| crystal | symmetry | theory | result |
|---|---|---|---|
| Sr2IrN2 | I4/mmm | r²SCAN | interband imaginary permittivity ε″ at 0.5 eV 24; interband imaginary permittivity ε″ at 0.75 eV 7.6; interband imaginary permittivity ε″ at 1 eV 3.8; interband imaginary permittivity ε″ at 1.25 eV 0.94; interband imaginary permittivity ε″ at 1.5 eV 3.2; interband imaginary permittivity ε″ at 2 eV 3.0 |
| YIr3Ge2 | P6/mmm | r²SCAN | interband imaginary permittivity ε″ at 0.5 eV 48; interband imaginary permittivity ε″ at 0.75 eV 28; interband imaginary permittivity ε″ at 1 eV 16; interband imaginary permittivity ε″ at 1.25 eV 13; interband imaginary permittivity ε″ at 1.5 eV 14; interband imaginary permittivity ε″ at 2 eV 22 |
| Mg3Zn11 | Immm | r²SCAN | interband imaginary permittivity ε″ at 0.5 eV 113; interband imaginary permittivity ε″ at 0.75 eV 72; interband imaginary permittivity ε″ at 1 eV 54; interband imaginary permittivity ε″ at 1.25 eV 38; interband imaginary permittivity ε″ at 1.5 eV 31; interband imaginary permittivity ε″ at 2 eV 27 |
| Pd6B | Fddd | r²SCAN | interband imaginary permittivity ε″ at 3 eV 9.6; interband imaginary permittivity ε″ at 5 eV 4.6 |
| LiCoAs | P4/nmm | r²SCAN | interband imaginary permittivity ε″ at 0.5 eV 39; interband imaginary permittivity ε″ at 0.75 eV 17; interband imaginary permittivity ε″ at 1 eV 12; interband imaginary permittivity ε″ at 1.25 eV 17; interband imaginary permittivity ε″ at 1.5 eV 17; interband imaginary permittivity ε″ at 2 eV 13 |
| NdRu2Ge2 | I4/mmm | r²SCAN | interband imaginary permittivity ε″ at 0.5 eV 31; interband imaginary permittivity ε″ at 0.75 eV 30; interband imaginary permittivity ε″ at 1 eV 16; interband imaginary permittivity ε″ at 1.25 eV 12; interband imaginary permittivity ε″ at 1.5 eV 11; interband imaginary permittivity ε″ at 2 eV 16 |
| Ca2CuZn2Sb3 | P63/mmc | r2SCAN+rVV10 | interband imaginary permittivity ε″ at 0.5 eV 0.33; interband imaginary permittivity ε″ at 0.75 eV 0.25; interband imaginary permittivity ε″ at 1 eV 0.25; interband imaginary permittivity ε″ at 1.25 eV 0.29; interband imaginary permittivity ε″ at 1.5 eV 1.6; interband imaginary permittivity ε″ at 2 eV 8.3 |
| PtSe4 | P21/c | r2SCAN+rVV10 | interband imaginary permittivity ε″ at 0.5 eV 9.4; interband imaginary permittivity ε″ at 0.75 eV 10; interband imaginary permittivity ε″ at 1 eV 12; interband imaginary permittivity ε″ at 1.25 eV 10; interband imaginary permittivity ε″ at 1.5 eV 10; interband imaginary permittivity ε″ at 2 eV 16 |
| RhIr | C2/m | r²SCAN | interband imaginary permittivity ε″ at 3 eV 16; interband imaginary permittivity ε″ at 5 eV 4.1 |
| Ag6AlF8 | P-3m1 | r²SCAN | interband imaginary permittivity ε″ at 3 eV 1.5; interband imaginary permittivity ε″ at 5 eV 0.82 |
| CaRu2GeAs | I4mm | r²SCAN | interband imaginary permittivity ε″ at 3 eV 11; interband imaginary permittivity ε″ at 5 eV 7.7 |
| Ca3Rh8In | R3m | r²SCAN | interband imaginary permittivity ε″ at 0.5 eV 89; interband imaginary permittivity ε″ at 0.75 eV 67; interband imaginary permittivity ε″ at 1 eV 49; interband imaginary permittivity ε″ at 1.25 eV 53; interband imaginary permittivity ε″ at 1.5 eV 40; interband imaginary permittivity ε″ at 2 eV 21 |
| YPd4CuIn2 | R-3m | r²SCAN | interband imaginary permittivity ε″ at 3 eV 10; interband imaginary permittivity ε″ at 5 eV 5.0 |
| SrMgZn2Al2 | P-3m1 | r²SCAN | interband imaginary permittivity ε″ at 0.5 eV 47; interband imaginary permittivity ε″ at 0.75 eV 27; interband imaginary permittivity ε″ at 1 eV 14; interband imaginary permittivity ε″ at 1.25 eV 11; interband imaginary permittivity ε″ at 1.5 eV 24; interband imaginary permittivity ε″ at 2 eV 33 |
| Y6Zn2Bi | Immm | r²SCAN | interband imaginary permittivity ε″ at 3 eV 9.9; interband imaginary permittivity ε″ at 5 eV 6.1 |
| Rb4Hg2O | C2/m | r²SCAN | interband imaginary permittivity ε″ at 0.5 eV 18; interband imaginary permittivity ε″ at 0.75 eV 8.7; interband imaginary permittivity ε″ at 1 eV 7.1; interband imaginary permittivity ε″ at 1.25 eV 6.7; interband imaginary permittivity ε″ at 1.5 eV 4.9; interband imaginary permittivity ε″ at 2 eV 3.2 |